* Cu2O(100) with 5.6×10¹⁴ cm⁻² bridging OH (copper native oxide model), reaction RuCpEt(CO)2 → C9H9O2Ru* + H* (by C-H scission; RuCpEt(CO)2 = dicarbonyl(cyclopentadienyl)(ethyl)ruthenium), surface cell area 1.43 nm²: HSE06-D3(BJ)//r2SCAN+rVV10 (remark: not checked against measurements) ΔE_rxn (separated reactants → adsorbed products, surface annealed) -0.82 eV
* initially adsorbate-free monoclinic HfO2(001) (restructured, HBr uptake of 5.7 molecules nm⁻²), 1.05 nm² supercell: HSE06//r2SCAN+rVV10 (remark: a rebuilt layer, which a real surface needn't reach) valence-band maximum (VBM) of the upper half-slab on the absolute vacuum scale -8.00 eV, LUMO level of the upper half of the slab relative to vacuum -2.89 eV
* Al0.83Sc0.17N in the NaCl (B1) structure containing 8.33% yttrium on the metal sites, unstressed, disorder represented by a single Al36Sc8Y4N48 quasirandom cell: PBEsol (remark: not checked against measurements) a lattice parameter 4.219 Å
* an interstitial H2 molecule in amorphous In-Ga-Zn oxide (In:Ga:Zn = 5:1:6), mean over sites beside voids: r2SCAN (remark: a learned potential made the glass; not checked against measurements) smallest single-jump activation barrier for converting H2 into one metal-coordinated H and one OH (q = 0) 0.42 eV, minimum activation energy for a single H2 diffusion jump in the 0 charge state 1.05 eV
* amorphous-phase InGaZnO4, O atom (bonded to 3 In and 1 Ga at 2.03 to 2.50 Å), no defects, quench #4: HSE06 on r2SCAN geometries (remark: such values missed their lab check; a learned potential made the glass) nuclear quadrupole coupling constant C_Q of ¹⁷O 5.37 MHz
* amorphous phase of In-Ga-Zn-O with 2:1:1 cation stoichiometry, O atom (bonded to 4 In; 3.45 Å from the defect) at interstitial H (charge -1; as H on metal; nearest metals Ga at 1.5 Å, In at 2.3 Å, In at 2.9 Å, In at 3.1 Å and In at 3.3 Å): HSE06 on r2SCAN geometries (remark: such values missed their lab check; a learned potential made the glass; usually not the lowest form at this charge; includes a lasting rearrangement of the glass) nuclear quadrupole coupling constant C_Q of ¹⁷O 1.61 MHz
* NH3 on the α-cristobalite SiO2(101) facet with 4.9 Si–CH3 moieties per nm², intact molecule, surface coverage 0.61 nm^-2: rev-vdW-DF2//r2SCAN+rVV10 (remark: not checked against measurements) adsorption energy, defined as E(adsorbate/surface) − E(surface) − E(free adsorbate) -0.21 eV
* isolated neutral Kr–Sb diatomic system, lowest-lying state found, measured from the free-atom dissociation limit: scalar-relativistic PBE0 (remark: not checked against measurements) interaction potential at an internuclear distance of 0.7 Å 928.9 eV, interaction potential at an internuclear distance of 0.8 Å 566.6 eV, interaction potential at an internuclear distance of 0.9 Å 352.3 eV, interaction potential at an internuclear distance of 1 Å 227.5 eV, interaction potential at an internuclear distance of 1.1 Å 152.2 eV, interaction potential at an internuclear distance of 1.2 Å 104.4 eV
* t-phase ZrO2 (space group P42/nmc) with 6.25 cation% Al and 6.25 cation% Ta, coherent with the (001) plane of the polar phase at 0% biaxial strain, in its own most stable orientation, one SQS supercell (Zr28Al2Ta2O64): LDA (remark: the same calculation in r2SCAN+rVV10 missed its lab check; the tetragonal cell is distorted, and is tetragonal only on average) mean strain-clamped static permittivity, electronic plus ionic 37.3, static ε^S33 in the film frame, with the fourfold axis in the film plane 45.7, lowest eigenvalue of the clamped static dielectric tensor 19.5, middle eigenvalue of the static dielectric tensor at fixed strain 44.8, greatest principal value of the static relative permittivity tensor at zero strain change 47.6
* Ir-Al compound IrAl [Pm-3m, #221], Ir vacancy: PBEsol + defect scattering theory (remark: not checked against measurements; may not be converged with the cell's size; spin-orbit coupling would change it) Δρ0/c in the dilute limit 6.07 μΩ cm per at.%
* clean TiN(100) surface, H2 adsorbed on a full inhibitor layer of pyridine (bound by pyridine → C5H4N* + ½ H2; 4.5 per nm²), surface cell area 1.78 nm²: r2SCAN+rVV10 (remark: this method missed its lab check on layers' densities and losses) molecular ΔE_ads (negative for binding) -0.18 eV
* Ge-site-doped SiGe (F-43m) with 7.3×10²⁰ Al atoms per cm³ (3.12% of that sublattice), ordered alloy host at its undoped r2SCAN lattice constants, with a periodic neutral impurity array: r2SCAN (remark: not checked against measurements) change in the hole Fermi energy due to spin-orbit coupling (measured down from the valence band edge, rigid-band undoped host, same hole count) 0.055 eV